First-principles data

With DFT-PBEsol, we obtain for Mg2CdZnTe4 [P1] a directionally averaged hole effective mass (harmonic mean) of 0.292 mₑ.

Calculations on SiGe [Cm, No. 8] (+3% biaxial strain in the (001) plane) with r2SCAN+rVV10 yield an average volume per atom of 22 Å^3/atom.